Simulation summary

The reaction O(surface) + 2 HF(g) → 2 F(surface) + H2O(g) on reconstructed, fluorinated β-Ga2O3(010) surface with both terminal and bridging F, in which 2.2 O per nm² have each been replaced by 2 F (1.37 nm² supercell) was studied in HSE06//r2SCAN+rVV10 (remark: not checked against measurements; a rebuilt layer, which a real surface needn't reach), where its avg. reaction energy, zero to current coverage equals -0.85 eV. The reaction O(surface) + H2S(g) → S(surface) + H2O(g) on initially pristine MgO (100), with 11.4 O per nm² replaced by S (1.41 nm² supercell) was studied in HSE06//r2SCAN+rVV10 (remark: not checked against measurements; a rebuilt layer, which a real surface needn't reach; the slab may be too thin), where its avg. reaction energy, zero to current coverage equals 0.64 eV and its mean reaction energy between 8.5 nm⁻² and this coverage equals 0.54 eV. The reaction 1/2 Br2(g) → Br(surface) on initially bare InP(110), after adsorbing 1.4 Br per nm² (1.47 nm² cell) was studied in HSE06//r2SCAN+rVV10 (remark: r2SCAN+rVV10 missed its lab check on metals), where its avg. reaction energy, zero to current coverage equals -1.24 eV. Within rev-vdW-DF2//r2SCAN+rVV10, the reaction HF(g) → HF(surface, split or whole) on Ge(100)-(2×1) passivated with one H per dimer atom (two per dimer) at an adsorbed HF coverage of 1.6 per nm² (1.28 nm² supercell) (remark: r2SCAN+rVV10 missed its lab check on metals; a rebuilt layer, which a real surface needn't reach) is found to have an avg. reaction energy, zero to current coverage of -0.43 eV and a mean reaction energy between 0.8 nm⁻² and this coverage of -0.57 eV. Within rev-vdW-DF2//r2SCAN+rVV10, the reaction Br(g) → Br(surface) on silver (111) surface, bare before adsorption, with 6.9 × 10¹⁴ Br atoms/cm² adsorbed (0.86 nm² supercell) (remark: r2SCAN+rVV10 missed its lab check; a rebuilt layer, which a real surface needn't reach) is found to have an avg. reaction energy, zero to current coverage of -2.62 eV. The reaction HBr(g) → HBr(surface, split or whole) on hexagonal La2O3(0001) dosed from the pristine state to 7.5 adsorbed HBr per nm² (1.20 nm² supercell) was studied in r2SCAN+rVV10 (remark: not checked against measurements; a rebuilt layer, which a real surface needn't reach), where its avg. reaction energy, zero to current coverage equals -2.27 eV and its mean reaction energy between 5.8 nm⁻² and this coverage equals -2.19 eV. Within rev-vdW-DF2//r2SCAN+rVV10, the reaction 1/2 H2(g) → H(surface) on initially bare 4H-SiC(11-20) after adsorption of 7.5 H per nm² (1.07 nm² supercell) (remark: r2SCAN+rVV10 missed its lab check on metals) is found to have an avg. reaction energy, zero to current coverage of -1.21 eV and a mean reaction energy between 3.7 nm⁻² and this coverage of -1.21 eV. The reaction O(surface) + 2 HF(g) → 2 F(surface) + H2O(g) on F-substituted rutile GeO2(110) (initially bare, 1.9 O/nm² replaced, 2 F per O) (1.07 nm² supercell) was studied in HSE06//r2SCAN+rVV10 (remark: not checked against measurements; sensitive to the slab's thickness), where its avg. reaction energy, zero to current coverage equals -1.39 eV and its mean reaction energy between 0.9 nm⁻² and this coverage equals -1.41 eV. The reaction Cl(g) → Cl(surface) on rhodium (111) surface, bare before adsorption, with 5.4 × 10¹⁴ Cl atoms/cm² adsorbed (0.75 nm² supercell) was studied in r2SCAN+rVV10 (remark: this method missed its lab check; r2SCAN+rVV10's magnetism here may be an artefact), where its avg. reaction energy, zero to current coverage equals -3.70 eV. The reaction O(surface) + F2(g) → 2 F(surface) + 1/2 O2(g) on fluorinated anatase TiO2(001), with 4.7 terminal F per nm², after replacing 0.8 O per nm² by 2 F each (1.28 nm² cell) was studied in rev-vdW-DF2//r2SCAN+rVV10 (remark: not checked against measurements; a rebuilt layer, which a real surface needn't reach), where its avg. reaction energy, zero to current coverage equals -4.29 eV. Within rev-vdW-DF2//r2SCAN+rVV10, the reaction N(surface) + 3 HF(g) → 3 F(surface) + NH3(g) on NbN(100), initially unterminated, after 5.2 N/nm² were exchanged for 3 F each (0.78 nm² supercell) (remark: not checked against measurements; a rebuilt layer, which a real surface needn't reach; the slab may be too thin) is found to have an avg. reaction energy, zero to current coverage of -2.63 eV and a mean reaction energy between 2.6 nm⁻² and this coverage of -2.11 eV. The reaction O(surface) + F2(g) → 2 F(surface) + 1/2 O2(g) on initially bare tetragonal SrTiO3(001), SrO-ended, after replacing 0.8 O per nm² by 2 F each (1.21 nm² cell) was studied in RPBE//r2SCAN+rVV10 (remark: not checked against measurements), where its avg. reaction energy, zero to current coverage equals -5.63 eV. Within RPBE//r2SCAN+rVV10, the reaction I(g) → I(surface) on aluminum (100) surface, bare before adsorption, with 0.8 × 10¹⁴ I atoms/cm² adsorbed (1.27 nm² supercell) (remark: r2SCAN+rVV10 missed its lab check) is found to have an avg. reaction energy, zero to current coverage of -1.99 eV. Within rev-vdW-DF2//r2SCAN+rVV10, the reaction HCl(g) → Cl(surface) + 1/2 H2(g) on (110) face of W carrying half a monolayer of O adatoms in threefold hollows with 2×1 periodicity, following adsorptive uptake of 7.1 Cl per nm² (1.13 nm² supercell) (remark: r2SCAN+rVV10 missed its lab check; a rebuilt layer, which a real surface needn't reach) is found to have an avg. reaction energy, zero to current coverage of -1.08 eV. The reaction N(surface) + 3/2 Br2(g) → 3 Br(surface) + 1/2 N2(g) on rearranged form of bare β-Si3N4(0001), after replacing 2.0 N per nm² by 3 Br each (1.50 nm² cell) was studied in HSE06//r2SCAN+rVV10 (remark: not checked against measurements; a rebuilt layer, which a real surface needn't reach; its edge-sharing tetrahedra may be unusually reactive), where its avg. reaction energy, zero to current coverage equals -7.39 eV. Within r2SCAN+rVV10, the reaction O(surface) + F2(g) → 2 F(surface) + 1/2 O2(g) on rearranged form of fluorinated wurtzite ZnO(10-10), with F, after replacing 0.7 O per nm² by 2 F each (1.34 nm² cell) (remark: not checked against measurements) is found to have an avg. reaction energy, zero to current coverage of -4.05 eV. Within r2SCAN+rVV10, the reaction H(g) → H(surface) on initially bare Si0.5Ge0.5(100)-p(2×2) with buckled dimers after adsorption of 1.6 H per nm² (1.23 nm² supercell) (remark: this method missed its lab check on metals; one random arrangement of the alloy) is found to have an avg. reaction energy, zero to current coverage of -3.13 eV. The reaction NH2(surface) + HCl(g) → Cl(surface) + NH3(g) on partially Cl-exchanged GaN(10-10) (4.1 NH2 per nm² replaced by Cl), originally with one NH2 on each top Ga and one H on each top N (0.99 nm² supercell) was studied in r2SCAN+rVV10 (remark: not checked against measurements), where its avg. reaction energy, zero to current coverage equals -1.05 eV and its mean reaction energy between 2.0 nm⁻² and this coverage equals -0.96 eV. Within RPA@PBEsol//r2SCAN+rVV10, the reaction O(surface) + 2 HCl(g) → 2 Cl(surface) + H2O(g) on initially clean, siloxane-terminated α-quartz SiO2(0001) with 3.5 O/nm² replaced by Cl (2 Cl per O) (1.44 nm² supercell) (remark: not checked against measurements; a rebuilt layer, which a real surface needn't reach) is found to have an avg. reaction energy, zero to current coverage of -0.32 eV. Within RPBE//r2SCAN+rVV10, the reaction O(surface) + 2 HCl(g) → 2 Cl(surface) + H2O(g) on Cl-substituted α-Al2O3(0001) (initially bare, 2.9 O replaced per nm², 2 Cl per replaced O) (1.37 nm² supercell) (remark: not checked against measurements; a rebuilt layer, which a real surface needn't reach) is found to have an avg. reaction energy, zero to current coverage of -1.64 eV and a mean reaction energy between 0.7 nm⁻² and this coverage of -1.52 eV. The reaction 1/2 H2(g) → H(surface) on ruthenium (10-10) surface, bare before adsorption, with 6.5 × 10¹⁴ H atoms/cm² adsorbed (0.92 nm² supercell) was studied in rev-vdW-DF2//r2SCAN+rVV10 (remark: r2SCAN+rVV10 missed its lab check; its electronic state is in doubt; r2SCAN+rVV10's magnetism here may be an artefact), where its avg. reaction energy, zero to current coverage equals -0.57 eV and its mean reaction energy between 4.4 nm⁻² and this coverage equals -0.59 eV. The reaction 1/2 I2(g) → I(surface) on Si(100)-p(2×2) + 5.1 I/nm², adsorbed on the bare buckled-dimer surface (1.18 nm² supercell) was studied in RPBE//r2SCAN+rVV10 (remark: r2SCAN+rVV10 missed its lab check on metals), where its avg. reaction energy, zero to current coverage equals -1.42 eV and its mean reaction energy between 3.4 nm⁻² and this coverage equals -1.24 eV. The reaction 1/2 O2(g) → O(surface) on GaAs(110) slab, initially bare, with O surface coverage of 13.3 atoms per square nanometre (1.35 nm² supercell) was studied in r2SCAN+rVV10 (remark: this method missed its lab check on metals; a rebuilt layer, which a real surface needn't reach), where its avg. reaction energy, zero to current coverage equals -2.56 eV and its mean reaction energy between 8.9 nm⁻² and this coverage equals -2.49 eV. Within r2SCAN+rVV10, the reaction HBr(g) → HBr(surface, split or whole) on rutile-type SnO2(110) slab with 7.0 HBr per nm² adsorbed on its originally bare surface (1.29 nm² supercell) (remark: not checked against measurements; a rebuilt layer, which a real surface needn't reach; sensitive to the slab's thickness) is found to have an avg. reaction energy, zero to current coverage of -1.64 eV and a mean reaction energy between 4.7 nm⁻² and this coverage of -0.62 eV. Within HSE06//r2SCAN+rVV10, the reaction O(surface) + 1/2 S2(g) → S(surface) + 1/2 O2(g) on rearranged form of bare monoclinic ZrO2(001), after replacing 8.4 O per nm² by S (1.07 nm² supercell) (remark: not checked against measurements; a rebuilt layer, which a real surface needn't reach) is found to have an avg. reaction energy, zero to current coverage of 1.90 eV. The reaction 1/2 H2(g) → H(surface) on bare TaN(100) in the cubic structure following hydrogen adsorption, 2.6 × 10¹⁴ cm⁻² H added (0.77 nm² supercell) was studied in RPBE//r2SCAN+rVV10 (remark: not checked against measurements; r2SCAN+rVV10's magnetism here may be an artefact; the starting surface has a lower form), where its avg. reaction energy, zero to current coverage equals -0.23 eV and its mean reaction energy between 1.3 nm⁻² and this coverage equals -0.20 eV. The reaction NH3(g) → N(surface) + 3/2 H2(g) on initially bare CoSi2(111), ending in a Si-Co-Si trilayer, after adsorbing 16.4 N per nm² (1.10 nm² cell) was studied in RPBE//r2SCAN+rVV10 (remark: not checked against measurements; a rebuilt layer, which a real surface needn't reach; r2SCAN+rVV10's magnetism here may be an artefact), where its avg. reaction energy, zero to current coverage equals 0.06 eV. The reaction H2O(g) → O(surface) + H2(g) on O-adsorbed NiSi(010) (3.5 atoms/nm² on the bare surface, Pnma setting with b shortest) (1.13 nm² supercell) was studied in rev-vdW-DF2//r2SCAN+rVV10 (remark: not checked against measurements; a rebuilt layer, which a real surface needn't reach; the starting surface has a lower form), where its avg. reaction energy, zero to current coverage equals -1.31 eV. Within RPBE//r2SCAN+rVV10, the reaction HCl(g) → Cl(surface) + 1/2 H2(g) on iridium (100) surface, bare before adsorption, with 3.4 × 10¹⁴ Cl atoms/cm² adsorbed (1.18 nm² supercell) (remark: r2SCAN+rVV10 missed its lab check) is found to have an avg. reaction energy, zero to current coverage of -0.69 eV. The reaction H(g) → H(surface) on gold (100) surface, bare before adsorption, with 17.8 × 10¹⁴ H atoms/cm² adsorbed (1.34 nm² supercell) was studied in r2SCAN+rVV10 (remark: this method missed its lab check; a rebuilt layer, which a real surface needn't reach), where its avg. reaction energy, zero to current coverage equals -2.16 eV. Within rev-vdW-DF2//r2SCAN+rVV10, the reaction HCl(g) → HCl(surface, split or whole) on hydroxylated bixbyite Y2O3(111), with 3.1 bridging OH per nm², after adsorbing 1.0 HCl per nm² (1.94 nm² cell) (remark: not checked against measurements; a rebuilt layer, which a real surface needn't reach) is found to have an avg. reaction energy, zero to current coverage of -2.46 eV and a mean reaction energy between 0.5 nm⁻² and this coverage of -2.25 eV. The reaction H(g) → H(surface) on niobium (110) surface, bare before adsorption, with 3.3 × 10¹⁴ H atoms/cm² adsorbed (0.92 nm² supercell) was studied in r2SCAN+rVV10 (remark: this method missed its lab check), where its avg. reaction energy, zero to current coverage equals -3.43 eV.